- A15 W₃Si (space group Pm-3n, No. 223), (1 0 0) facet: r2SCAN work function 4.54 eV
- NbCuGa2 (space group P4/mmm), (211) surface: r2SCAN work function 4.31 eV
- Co3Ge4Si3 (space group Im-3m), (111) surface, no spin: r2SCAN work function 4.45 eV
- Na₇SrMgPd (space group P4mm, No. 99), (1 1 0) facet: r2SCAN work function 2.68 eV
- As₅Te₄ (space group P-3m1, No. 164), (01-13) facet: r2SCAN+rVV10 work function 4.50 eV
- Mn₂Si (space group P4/nmm, No. 129), (1 1 0) facet: r2SCAN work function 4.37 eV
- LiSc₂Zn₄Al (space group P4/mmm, No. 123), (3 1 2) facet: PBEsol work function 3.71 eV
- Au₂Cd₃ (space group P-3m1, No. 164), (11-20) facet: r2SCAN+rVV10 work function 4.39 eV
- TaNb2B2 (space group P4/mbm), (210) surface: r2SCAN work function 4.45 eV
- Pt₅Ga₃ (space group Cmmm, No. 65), (1 0 0) facet: r2SCAN work function 4.54 eV
- LuYNiRh (space group F-43m, No. 216), (1 1 0) facet, non-spin-polarized: r2SCAN work function 3.45 eV
- iron diantimonide (FeSb₂) (space group Pnnm, No. 58), (1 1 1) facet, non-spin-polarized: PBEsol work function 4.46 eV